First-principles data

compound & functional & remark & log10 of the forward rate constant in s⁻¹ (200 °C) & log10 of the forward rate constant in s⁻¹ (300 °C) & log10 of the forward rate constant in s⁻¹ (400 °C) & log10 of the backward rate constant in s⁻¹ (300 °C, per site at unit coverages) \\
\hline
reaction RuO(MeCp)* → RuO* + (MeCp)* on Ru(0001) & harmonic transition-state theory on RPBE//rev-vdW-DF2 & DFT didn't follow the whole path & -7.4 & -3.9 & -1.5 & -2.6 \\